Relaxed structures from a DFT study of CH adsorbed on Si-terminated tetragonal WSi2(112) precovered with 4.8 F per nm²

They can include metastable forms and reference structures, such as a clean host or a free molecule. Learned potentials proposed many of the starting structures, and made any amorphous part.

A slab (CF6HSi60W24), relaxed in rev-vdW-DF2 with the first 48 atoms held:
92
Lattice="12.8777 0 0 -3.2607 9.6582 0 0 0 22.5" pbc="T T F"
Si 3.079 3.092 6
Si 9.518 3.092 6
Si -0.154 6.311 6
Si 6.285 6.311 6
Si 3.051 9.531 6
Si 9.49 9.531 6
Si 5.51 2.3 6.67
Si 11.949 2.3 6.67
Si 2.276 5.519 6.67
Si 8.715 5.519 6.67
Si -0.957 8.739 6.67
Si 5.482 8.739 6.67
W 1.479 1.485 7.322
W 7.918 1.485 7.322
W 4.685 4.705 7.322
W 11.124 4.705 7.322
W 1.451 7.924 7.322
W 7.89 7.924 7.322
Si 3.887 0.671 7.973
Si 10.326 0.671 7.973
Si 0.654 3.89 7.973
Si 7.093 3.89 7.973
Si 3.86 7.109 7.973
Si 10.299 7.109 7.973
Si 3.085 3.098 8.643
Si 9.524 3.098 8.643
Si -0.148 6.317 8.643
Si 6.29 6.317 8.643
Si 3.057 9.537 8.643
Si 9.496 9.537 8.643
W 5.493 2.283 9.294
W 11.932 2.283 9.294
W 2.26 5.503 9.294
W 8.699 5.503 9.294
W -0.973 8.722 9.294
W 5.465 8.722 9.294
Si 1.462 1.468 9.946
Si 7.901 1.468 9.946
Si 4.668 4.688 9.946
Si 11.107 4.688 9.946
Si 1.435 7.907 9.946
Si 7.874 7.907 9.946
Si 3.893 0.676 10.616
Si 10.332 0.676 10.616
Si 0.66 3.896 10.616
Si 7.099 3.896 10.616
Si 3.866 7.115 10.616
Si 10.304 7.115 10.616
W 3.047 9.532 11.249
W 3.088 3.101 11.265
W 9.528 3.09 11.254
W -0.154 6.311 11.26
W 6.292 6.324 11.305
W 9.491 9.532 11.266
Si 5.496 2.312 11.881
Si 11.952 2.3 11.872
Si 2.28 5.525 11.885
Si 8.724 5.514 11.876
Si -0.951 8.733 11.874
Si 5.463 8.741 11.954
Si 7.89 1.45 12.731
Si 7.906 7.935 12.691
Si 1.444 1.445 12.793
Si 4.659 4.662 12.762
Si 11.106 4.659 12.78
Si 1.43 7.892 12.805
W 3.905 0.687 13.142
W 0.676 3.908 13.146
W 7.136 3.883 13.136
W 10.323 7.124 13.15
W 10.35 0.702 13.16
W 3.865 7.134 13.175
Si 3.033 3.023 13.873
Si 9.491 3.017 13.869
Si 6.39 6.131 13.879
Si -0.192 6.264 13.874
Si 3.019 9.495 13.86
Si 9.446 9.472 13.886
Si 5.72 2.22 14.483
Si 12.045 2.324 14.482
Si 8.967 5.391 14.486
Si 2.319 5.562 14.489
Si -0.906 8.794 14.482
Si 5.627 9.036 14.764
C 5.372 7.212 14.918
H 5.123 6.852 15.925
F 5.588 2.243 16.092
F 11.985 2.283 16.096
F 8.893 5.392 16.102
F 2.296 5.5 16.106
F -0.946 8.743 16.097
F 8.463 0.021 16.19

A slab (CF6HSi60W24), relaxed in rev-vdW-DF2 with the first 48 atoms held:
92
Lattice="12.8777 0 0 -3.2607 9.6582 0 0 0 22.5" pbc="T T F"
Si 3.079 3.092 6
Si 9.518 3.092 6
Si -0.154 6.311 6
Si 6.285 6.311 6
Si 3.051 9.531 6
Si 9.49 9.531 6
Si 5.51 2.3 6.67
Si 11.949 2.3 6.67
Si 2.276 5.519 6.67
Si 8.715 5.519 6.67
Si -0.957 8.739 6.67
Si 5.482 8.739 6.67
W 1.479 1.485 7.322
W 7.918 1.485 7.322
W 4.685 4.705 7.322
W 11.124 4.705 7.322
W 1.451 7.924 7.322
W 7.89 7.924 7.322
Si 3.887 0.671 7.973
Si 10.326 0.671 7.973
Si 0.654 3.89 7.973
Si 7.093 3.89 7.973
Si 3.86 7.109 7.973
Si 10.299 7.109 7.973
Si 3.085 3.098 8.643
Si 9.524 3.098 8.643
Si -0.148 6.317 8.643
Si 6.29 6.317 8.643
Si 3.057 9.537 8.643
Si 9.496 9.537 8.643
W 5.493 2.283 9.294
W 11.932 2.283 9.294
W 2.26 5.503 9.294
W 8.699 5.503 9.294
W -0.973 8.722 9.294
W 5.465 8.722 9.294
Si 1.462 1.468 9.946
Si 7.901 1.468 9.946
Si 4.668 4.688 9.946
Si 11.107 4.688 9.946
Si 1.435 7.907 9.946
Si 7.874 7.907 9.946
Si 3.893 0.676 10.616
Si 10.332 0.676 10.616
Si 0.66 3.896 10.616
Si 7.099 3.896 10.616
Si 3.866 7.115 10.616
Si 10.304 7.115 10.616
W 9.518 3.088 11.246
W 3.087 3.104 11.263
W -0.157 6.315 11.261
W 6.297 6.32 11.307
W 3.047 9.544 11.257
W 9.489 9.532 11.263
Si 5.508 2.309 11.883
Si 11.955 2.296 11.874
Si 2.277 5.517 11.878
Si -0.96 8.745 11.873
Si 5.472 8.75 11.877
Si 8.722 5.499 11.955
Si 7.906 7.939 12.69
Si 1.431 1.451 12.805
Si 7.882 1.49 12.763
Si 4.635 4.685 12.757
Si 11.098 4.669 12.757
Si 1.394 7.9 12.788
W 3.899 0.697 13.146
W 10.337 0.698 13.147
W 0.675 3.913 13.143
W 3.843 7.154 13.138
W 7.114 3.901 13.178
W 10.332 7.132 13.158
Si 3.007 3.052 13.869
Si 9.49 3.069 13.862
Si -0.215 6.266 13.879
Si 6.101 6.428 13.878
Si 2.969 9.523 13.86
Si 9.42 9.488 13.889
Si 5.503 2.4 14.489
Si 11.924 2.446 14.483
Si 2.224 5.687 14.486
Si -0.939 8.828 14.481
Si 5.341 8.997 14.485
Si 9.01 5.651 14.756
C 7.183 5.406 14.916
H 6.824 5.168 15.926
F 5.448 2.359 16.106
F 11.904 2.366 16.096
F 2.223 5.586 16.099
F -0.973 8.773 16.095
F 5.351 8.914 16.101
F 9.649 5.258 16.194

A slab (F6Si60W24), relaxed in rev-vdW-DF2 with the first 48 atoms held:
90
Lattice="12.8777 0 0 -3.2607 9.6582 0 0 0 22.5" pbc="T T F"
Si 3.079 3.092 6
Si 9.518 3.092 6
Si -0.154 6.311 6
Si 6.285 6.311 6
Si 3.051 9.531 6
Si 9.49 9.531 6
Si 5.51 2.3 6.67
Si 11.949 2.3 6.67
Si 2.276 5.519 6.67
Si 8.715 5.519 6.67
Si -0.957 8.739 6.67
Si 5.482 8.739 6.67
W 1.479 1.485 7.322
W 7.918 1.485 7.322
W 4.685 4.705 7.322
W 11.124 4.705 7.322
W 1.451 7.924 7.322
W 7.89 7.924 7.322
Si 3.887 0.671 7.973
Si 10.326 0.671 7.973
Si 0.654 3.89 7.973
Si 7.093 3.89 7.973
Si 3.86 7.109 7.973
Si 10.299 7.109 7.973
Si 3.085 3.098 8.643
Si 9.524 3.098 8.643
Si -0.148 6.317 8.643
Si 6.29 6.317 8.643
Si 3.057 9.537 8.643
Si 9.496 9.537 8.643
W 5.493 2.283 9.294
W 11.932 2.283 9.294
W 2.26 5.503 9.294
W 8.699 5.503 9.294
W -0.973 8.722 9.294
W 5.465 8.722 9.294
Si 1.462 1.468 9.946
Si 7.901 1.468 9.946
Si 4.668 4.688 9.946
Si 11.107 4.688 9.946
Si 1.435 7.907 9.946
Si 7.874 7.907 9.946
Si 3.893 0.676 10.616
Si 10.332 0.676 10.616
Si 0.66 3.896 10.616
Si 7.099 3.896 10.616
Si 3.866 7.115 10.616
Si 10.304 7.115 10.616
W 3.082 3.097 11.257
W 9.521 3.097 11.257
W -0.151 6.317 11.257
W 6.288 6.316 11.257
W 3.055 9.536 11.257
W 9.493 9.536 11.257
Si 5.509 2.302 11.874
Si 11.948 2.302 11.874
Si 2.276 5.522 11.874
Si 8.715 5.522 11.874
Si -0.957 8.741 11.874
Si 5.482 8.741 11.874
Si 1.45 1.459 12.794
Si 7.889 1.459 12.794
Si 4.656 4.678 12.796
Si 11.095 4.679 12.794
Si 1.423 7.898 12.795
Si 7.861 7.898 12.796
W 3.908 0.694 13.146
W 10.347 0.694 13.147
W 0.675 3.913 13.146
W 7.114 3.913 13.146
W 3.881 7.132 13.146
W 10.32 7.132 13.147
Si 3.037 3.053 13.874
Si 9.477 3.054 13.873
Si -0.196 6.273 13.874
Si 6.243 6.272 13.874
Si 3.01 9.493 13.873
Si 9.448 9.492 13.874
Si 5.56 2.357 14.479
Si 11.998 2.357 14.479
Si 2.326 5.576 14.479
Si 8.765 5.577 14.479
Si -0.909 8.797 14.479
Si 5.532 8.796 14.479
F 5.516 2.312 16.093
F 11.953 2.313 16.093
F 2.283 5.532 16.093
F 8.722 5.532 16.093
F -0.952 8.752 16.093
F 5.487 8.752 16.093
